Task: estimate the GGA-PBEsol result for a neutral W-on-Te antisite in a sheet of WSTe (48-atom cell).
Answer: net μ_spin per cell 2 μ_B and highest spin moment of any atom 0.912 μ_B

Q: What does r²SCAN give for Mn_Cr in CrRb3O8 (I-42m) (1 in 4)?
A: The net μ_spin per cell is 5 μ_B and the highest spin moment of any atom is 2.486 μ_B.

Q: What does GGA-PBEsol give for Ir substituting for In in chalcopyrite AgInS2 (I-42d) (1 in 8) (remark: doubtful: the moment doesn't fit the electron count, so bands are partly filled on this k-mesh)?
A: The net μ_spin per cell is 0.889 μ_B and the highest spin moment of any atom is 0.340 μ_B.

Q: What does r²SCAN give for Hf_Ta in TaGdO4 (P2/c) (25% Hf)?
A: The net μ_spin per cell is 27 μ_B and the highest spin moment of any atom is 6.745 μ_B.

Task: estimate the rVV10 result for Sn_P in PH4I (P4/nmm) (1 in 8).
Answer: net μ_spin per cell 1 μ_B and highest spin moment of any atom 0.077 μ_B

Q: What does r²SCAN give for a neutral O vacancy (site 2 of 3) in KCrC4H4O10 (C2/m) (40-atom cell)?
A: The net μ_spin per cell is 6 μ_B and the highest spin moment of any atom is 2.588 μ_B.

Q: What does rSCAN give for Sn_Al (site 4 of 5) in Al5In3N8 (Cm) (1 in 10) (remark: doubtful)?
A: The net μ_spin per cell is 0.333 μ_B and the highest spin moment of any atom is 0.048 μ_B.

Q: What does r²SCAN give for Zn_Al (site 1 of 2) in Al3In2N5 (C2) (1 in 9)?
A: The net μ_spin per cell is 1 μ_B and the highest spin moment of any atom is 0.195 μ_B.

Q: What does r2SCAN+D3(BJ) give for Sn substituting for Al in Al2O3 (Pbcn) (1 in 16) (remark: doubtful: the cell isn't fully relaxed)?
A: The net μ_spin per cell is 1 μ_B and the highest spin moment of any atom is 0.222 μ_B.

Task: estimate the BLYP result for a neutral Cu vacancy (14-fold site) in MgTiCu4 (P4/mmm) (24-atom cell) (remark: doubtful).
Answer: net μ_spin per cell 2.281 μ_B

Task: estimate the mBEEF result for Co substituting for W in BaWO4 (C2/c) (1 in 4).
Answer: net μ_spin per cell 3 μ_B and highest spin moment of any atom 1.517 μ_B

Task: estimate the r²SCAN result for Cu_Mg in InMg2SbN4 (Pmn2_1) (1 in 8).
Answer: net μ_spin per cell 1 μ_B and highest spin moment of any atom 0.561 μ_B

Q: What does r2SCAN+rVV10 give for Fe_V in VCs2F6 (Fm-3m) (1 in 4)?
A: The net μ_spin per cell is 7 μ_B and the highest spin moment of any atom is 4.147 μ_B.

Task: estimate the r²SCAN result for neutral V_O (site 3 of 3) in PtNiLa2O6 (P2_1/c) (40-atom cell).
Answer: net μ_spin per cell 8 μ_B and highest spin moment of any atom 1.620 μ_B

Task: estimate the r²SCAN result for neutral V_Cl (1-fold site) in TlCs2Cl5 (I4mm) (32-atom cell).
Answer: net μ_spin per cell 1 μ_B and highest spin moment of any atom 0.243 μ_B

Task: estimate the r²SCAN result for Bi_Si in C40 CrSi2 (P6_222) (1 in 18).
Answer: net μ_spin per cell 1 μ_B and highest spin moment of any atom 0.337 μ_B